DFT results

With DFT-r2SCAN, we obtain for Ti replacing W at the (103)[010] STGB in C11b WSi₂ (Γ = 1/1.00 atoms/nm²) (remark: not checked against measurements) a Rice-Wang change in work of separation per solute atom, solute at its most stable site on either fracture surface (negative if embrittling) of -0.71 eV, a ΔW_sep per unit area with the solute on its preferred fracture surface, at the most stable site of -0.11 J/m^2 and a surface segregation energy from a substitutional site in bulk WSi₂, solute at its most stable site on either fracture surface (negative if bound) of -1.09 eV.
With DFT-r2SCAN, we obtain for interstitial B at the metastable form of the coincidence interface of C54 TiSi2(001) with N-terminated TiN(111) (one solute per 1.38 nm² of interface, 7:19 surface-cell match, rotation angle 4.2°, TiN under -3.1% and -3.6% in-plane strain, a shortest, c longest) (remark: this method missed its lab check; an idealized interface, with no sites tried inside the TiN; the clean interface may be only metastable; the fracture surfaces are metastable; may depend strongly on the coverage; the host has moments that may be an artifact; the conductor would break within itself first) a Δ(2γ_int) per solute atom in the Rice-Wang model, solute on the TiSi₂ fracture surface (negative = embrittling) of -0.33 eV and a change in work of separation per unit area, solute on the TiSi₂ fracture surface of -0.04 J/m^2.
Calculations on O at the (530)[001] Σ17 symmetric tilt GB in bcc W (Γ = 1/0.88 atoms/nm²) with RPBE (remark: only its sign in r2SCAN was checked against measurements) yield a Rice-Wang change in work of separation per solute atom, solute at its most stable site on either fracture surface (negative if embrittling) of -2.89 eV.
With DFT-r2SCAN, we obtain for an atom of magnesium in place of silicon at the coincidence boundary between the Si-terminated (111) face of CoSi₂ and (0001)-oriented β-Si₃N₄ (1 solute per 0.49 nm², 4:1 surface unit cell match, twist angle 0°, Si₃N₄ strain -1.2% and -1.2%) (remark: this method missed its lab check; an idealized interface, with no sites tried inside the Si3N4; depends on the coverage, as the cell is narrow; the fracture surfaces are metastable; includes a transfer of charge that parted faces wouldn't have) a Δ(2γ_int) per solute atom in the Rice-Wang model, solute on the Si₃N₄ fracture surface (negative = embrittling) of -0.94 eV and a change in work of separation per unit area, solute on the Si₃N₄ fracture surface of -0.31 J/m^2.
Calculations on Rh Σ5 (001) twist GB (fcc) with Ge (Γ = 1/0.72 atoms/nm²) with RPBE (remark: only its sign in r2SCAN was checked against measurements) yield a change in Griffith work of interfacial separation per solute atom (Rice-Wang, negative if embrittling), solute kept at the site where cleavage finds it of -0.37 eV.
Calculations on Ti at the coincidence interface of Cu(111) with Mo(110) (one solute atom per 1.11 nm², matched at 10:8 surface cells, rotated by 5.3°, Mo strained by 0.3% and -1.7%) with DFT-PBEsol (remark: the same calculation in r2SCAN missed its lab check; an idealized interface, with no sites tried inside the Mo; the conductor would break within itself first) yield an effect of solute on work of separation, per solute atom, Rice-Wang (positive = cohesion-enhancing, negative = embrittling), Mo-side fracture surface carrying the solute of 0.71 eV.
With DFT-PBEsol, we obtain for Mn on the Ir site at the coincidence interface between IrAl(110) and Ta-terminated TaN(0001) in the WC structure (1 solute per 1.14 nm², 9:16 surface unit cell match, twist angle 5.9°, TaN strain -0.4% and -4.2%) (remark: the same calculation in r2SCAN missed its lab check; an idealized interface, with no sites tried inside the TaN; the conductor would break within itself first) a Δ(2γ_int) per solute atom in the Rice-Wang model, solute on the IrAl fracture surface (negative = embrittling) of -0.21 eV.
With RPBE, we obtain for Ar at the bcc Mo Σ9 (114)[11̄0] symmetric tilt GB (Γ = 1/0.84 atoms/nm²) (remark: only its sign in r2SCAN was checked against measurements) a Rice-Wang change in work of separation per solute atom, solute at its most stable site on either fracture surface (negative if embrittling) of -5.94 eV.
Calculations on Ti substituting for Al at the coincidence interface of NiAl(110) with N-terminated wurtzite AlN(0001̄) (1 solute per 0.93 nm², 8:11 surface unit cell match, twist angle 12.4°, AlN strain 3.7% and -2.7%) with RPBE (remark: the same calculation in r2SCAN missed its lab check; an idealized interface, with no sites tried inside the AlN; the conductor would break within itself first; includes a transfer of charge that parted faces wouldn't have) yield a Δ(2γ_int) per solute atom in the Rice-Wang model, solute on the AlN fracture surface (negative = embrittling) of -2.98 eV.
With RPBE, we obtain for interstitial N at the metastable form of the coincidence interface of Si-terminated NiSi2(111) with N-terminated TiN(111) (one solute atom per 0.88 nm², matched at 7:12 surface cells, rotated by 10.9°, TiN strained by -2.8% and -2.8%) (remark: the same calculation in r2SCAN missed its lab check; an idealized interface, with no sites tried inside the TiN; the clean interface may be only metastable; the fracture surfaces are metastable; the conductor would break within itself first) a Δ(2γ_int) per solute atom in the Rice-Wang model, solute on the NiSi₂ fracture surface (negative = embrittling) of -0.43 eV.
With DFT-r2SCAN, we obtain for an B interstitial at the Σ5 (310)/[001] symmetric tilt GB in NiSi₂ (fluorite structure) (Γ = 1/0.92 atoms/nm²) (remark: not checked against measurements; on the faces it's nearly two separate defects; the fracture surfaces are metastable; the cut leaves faces that lie above the crystal's plain ones) a Rice-Wang change in work of separation per solute atom, solute at its most stable site on either fracture surface (negative if embrittling) of -0.22 eV and a ΔW_sep per unit area with the solute on its preferred fracture surface, at the most stable site of -0.04 J/m^2.
Calculations on cobalt at the coincidence-lattice interface between Cu(111) and the Al-terminated (0001) face of wurtzite-structure AlN (1 solute per 0.72 nm², 13:9 surface unit cell match, twist angle 13.9°, AlN strain -2.2% and -2.2%) with DFT-PBEsol (remark: the same calculation in r2SCAN missed its lab check; an idealized interface, with no sites tried inside the AlN; the host has moments that may be an artifact; the conductor would break within itself first) yield an effect of solute on work of separation, per solute atom, Rice-Wang (positive = cohesion-enhancing, negative = embrittling), Cu-side fracture surface carrying the solute of 0.13 eV.